compound; space group; case; method; remark; result
L12 Fe3Pt; -; -; vdW-DF-cx; -; "density of states within about 0.2 eV of the Fermi energy 1.149 states/eV per atom; avg. Fermi velocity v_F 3.179 10⁵ m/s; DOS spin polarization near E_F -39.48 %; G_VRH 44.82 GPa; Young's modulus E in the Hill approximation 123.8 GPa; stiffness matrix element C11 190.8 GPa"
D022 tantalum trialuminide; -; +2% uniaxial strain along [001], other dimensions held; DFT (LDA); -; "density of states within about 0.2 eV of the Fermi energy 0.157 states/eV per atom; avg. Fermi velocity v_F 3.554 10⁵ m/s; ΔE vs. the undeformed cell 5.475 meV atom⁻¹; uniaxial tensile stress (negative in compression) 5.670 GPa"
HfV2N3; I4/mmm, no. 139; -; DFT-PBE; -; density of states within about 0.2 eV of the Fermi energy 0.597 states/eV per atom
TaNb2P3; P-3m1, no. 164; -; revPBE; -; density of states within about 0.2 eV of the Fermi energy 0.725 states/eV per atom
Ruddlesden-Popper Sr2MoO4; -; +2.25% shear strain between [001] and [100]; DFT-PBEsol; -; "density of states within about 0.2 eV of the Fermi energy 0.355 states/eV per atom; ΔE vs. the undeformed cell 1.328 meV atom⁻¹; shear stress τ 1.366 GPa"
Pt3SSe5; P3m1, no. 156; -; DFT-PBEsol; -; density of states within about 0.2 eV of the Fermi energy 0.226 states/eV per atom
Ti4Si3Ge; P2/m, no. 10; -; DFT (LDA); -; density of states within about 0.2 eV of the Fermi energy 0.538 states/eV per atom
PtCu3Sn4; P2/m; -2% biaxial strain in the (010) plane; DFT (LDA); doubtful; "density of states within about 0.2 eV of the Fermi energy 0.311 states/eV per atom; ΔE vs. the undeformed cell 7.152 meV atom⁻¹"
Ru3Co; Pmm2, no. 25; -; DFT (LDA); -; "density of states within about 0.2 eV of the Fermi energy 1.058 states/eV per atom; avg. Fermi velocity v_F 3.672 10⁵ m/s; maximum atom-resolved spin moment 0.000 μB"
AuCuSn2; P-3m1, no. 164; -; DFT-PBEsol; -; density of states within about 0.2 eV of the Fermi energy 0.321 states/eV per atom
IrPtNiAl3; P4mm, no. 99; -; LDA (VWN); -; density of states within about 0.2 eV of the Fermi energy 0.312 states/eV per atom
TaMo2CN2; Amm2; -; DFT-r2SCAN; -; density of states within about 0.2 eV of the Fermi energy 0.357 states/eV per atom
FeCoPtNi; Pmmm, no. 47; +2% biaxial strain in the (001) plane; DFT-PBEsol; -; "density of states within about 0.2 eV of the Fermi energy 0.768 states/eV per atom; DOS spin polarization near E_F -49.48 %; maximum atom-resolved spin moment 2.852 μB; ΔE vs. the undeformed cell 9.695 meV atom⁻¹; mean in-plane stress σ_∥ (positive = tensile) 6.415 GPa"
InBAs2; R3m, no. 160; on the lattice of InBP2; DFT-r2SCAN; -; density of states within about 0.2 eV of the Fermi energy 0.087 states/eV per atom
Ti2WMoSi4; Pm; +2% biaxial strain in the (001) plane; DFT-PBE; -; "density of states within about 0.2 eV of the Fermi energy 0.464 states/eV per atom; ΔE vs. the undeformed cell 10.42 meV atom⁻¹; mean in-plane stress σ_∥ (positive = tensile) 5.966 GPa"
ScTaPd6; P4/mmm; +4.5% uniaxial strain along [001]; DFT-r2SCAN; doubtful; density of states within about 0.2 eV of the Fermi energy 0.200 states/eV per atom